## Al<sub>4</sub>As<sub>2</sub>GaN<sub>3</sub> (P1, #1)
DFT-HSE06 results
mean Ga–neighbor distance (2 nearest neighbors): 2.031 angstrom

## Al<sub>3</sub>As<sub>2</sub>Ga<sub>2</sub>N<sub>3</sub> (C2, #5)
DFT-HSE06 results
mean Ga–neighbor distance (2 nearest neighbors): 2.023 angstrom
mean Al–neighbor distance (2 nearest neighbors): 1.922 angstrom

## AlBaGa<sub>4</sub>Zn<sub>2</sub> (Immm, #71)
DFT-r2SCAN results
mean Ga–neighbor distance (2 nearest neighbors): 2.606 angstrom

## GaY (Cmcm, #63)
DFT-PBEsol results
remark: doubtful
mean Ga–neighbor distance (2 nearest neighbors): 2.585 angstrom